DFT results

- Y2Sc2CAs2 in I4/mmm: HSE06 (remark: doubtful: it includes the strain energy of another functional's geometry) heat of formation -1.2 eV per atom
- Na2GaAlO4 in I-4: PBEsol heat of formation -2.2 eV per atom
- tetragonal CaPtZn2 in P4/mmm: PBEsol heat of formation -0.3 eV per atom
- Pb5CdS6 in C2/m: PET-OMAD-S (machine-learned potential) heat of formation -0.5 eV per atom
- tetragonal Rb2SeCl4IBr in I4mm: r²SCAN heat of formation -1.2 eV per atom
- trigonal La2SeSHF in P3m1, (1,1) superlattice: r²SCAN heat of formation -2.6 eV per atom
- ScBiV2O8 in I-4m2: PBEsol heat of formation -2.5 eV per atom
- hexagonal HfZrSnN in P-6m2: MACE-MPA-0 (machine-learned potential) heat of formation -1.1 eV per atom
- cubic K2PdH6 in Fm-3m: MS1 heat of formation -0.3 eV per atom
- tetragonal NaO4Cl in I-42m: HSE06 heat of formation -0.6 eV per atom; vs experiment: NaO4Cl (Cmcm): formation enthalpy = -383 kJ/mol (298 K)
- orthorhombic In3GaAlSb5 in Imm2: PET-OMAD-S (machine-learned potential) heat of formation -0.1 eV per atom
- tetragonal InGaS2 in I4/mcm: r²SCAN heat of formation -0.7 eV per atom
- tetragonal Hf3NbRh2 in P4/mmm: vdW-DF2 heat of formation -0.6 eV per atom
- cubic TaRuAs in F-43m: RPA@r2SCAN heat of formation -0.5 eV per atom
- monoclinic zirconium(IV) oxide: r2SCAN+D3(BJ) (remark: doubtful: it includes the strain energy of another functional's geometry) heat of formation -3.8 eV per atom; vs experiment: formation enthalpy = -1100 kJ/mol (monoclinic, 298 K)
- trigonal AlBP2 in P3m1: optB88-vdW heat of formation -0.3 eV per atom
- tetragonal CdAgPt2In2 in P-4m2: vdW-DF-cx heat of formation -0.2 eV per atom
- monoclinic CdZn4Al2 in C2/m: PET-OMAD-S (machine-learned potential) heat of formation 0.1 eV per atom
- tetragonal SrGaAlS4 in P4/nbm: PET-OMAD-S (machine-learned potential) heat of formation -1.3 eV per atom
- tetragonal LiSrBi in P4/nmm: SCAN (remark: doubtful: it includes the strain energy of another functional's geometry) heat of formation -0.9 eV per atom
- orthorhombic FrK3Cl4 in Cmmm: rev-vdW-DF2 heat of formation -2.1 eV per atom
- Pb2CdSnTe4 in R3m: r²SCAN heat of formation -0.4 eV per atom
- La2Rh in R-3m: PBEsol heat of formation -0.5 eV per atom
- cubic Mg2AuIn in Fm-3m: r²SCAN heat of formation -0.3 eV per atom